Simulation summary

We ran DFT-PBE on pseudobrookite-type Ga$_2$TiO$_5$ and found that its magnetization M is 0.00 Bohr magnetons per atom.
When Sr$_2$MnGe$_2$O$_6$N [P$\bar{4}$2$_1$m] is calculated with DFT (r2SCAN), the magnetization M is 0.00 Bohr magnetons per atom.
When H$_2$S$_3$Cl$_3$F$_3$ [P1] is calculated with r2SCAN+D4, the magnetization M is 0.00 Bohr magnetons per atom.
When lithium monoboride (LiB) [Pn$\bar{3}$m] is calculated with DFT (r2SCAN), the magnetization M is 0.00 Bohr magnetons per atom.
We ran r2SCAN+U on Li2AlBO4 [I-4] and found that its magnetization M is 0.00 Bohr magnetons per atom.
When KMnFeF$_7$ [Imma] is calculated with r2SCAN+U, the magnetization M is 0.10 Bohr magnetons per atom.
We ran DFT (r2SCAN) on Na2TcO4 [Fd-3m] and found that its magnetization M is 0.14 Bohr magnetons per atom.
We ran DFT (r2SCAN) on YFeCo$_2$Ni$_2$ [Cmmm] and found that its magnetization M is 1.11 Bohr magnetons per atom.
We ran r2SCAN+U on Ra$_3$NiO$_5$ [I4/mcm] and found that its magnetization M is 0.44 Bohr magnetons per atom.
We ran DFT (r2SCAN) on PdBi [C2/m] and found that its magnetization M is 0.00 Bohr magnetons per atom.
We ran DFT (r2SCAN) on leningradite PbCu$_3$V$_2$O$_8$Cl$_2$ and found that its magnetization M is 0.00 Bohr magnetons per atom.
When NbS$_4$ [Ibam] is calculated with HSEsol, the magnetization M is 0.00 Bohr magnetons per atom.
When BaRh$_3$Bi$_2$ [P6/mmm] is calculated with DFT (r2SCAN), the magnetization M is 0.00 Bohr magnetons per atom.
We ran DFT (r2SCAN) on NaBaZn3As3 [P4/nmm] and found that its magnetization M is 0.00 Bohr magnetons per atom.
We ran DFT (r2SCAN) on Gd2RhAs2 [P63/mmc] and found that its magnetization M is 0.00 Bohr magnetons per atom.
When BeAl2SiAs4 [I-42m] is calculated with r2SCAN+rVV10, the magnetization M is 0.00 Bohr magnetons per atom.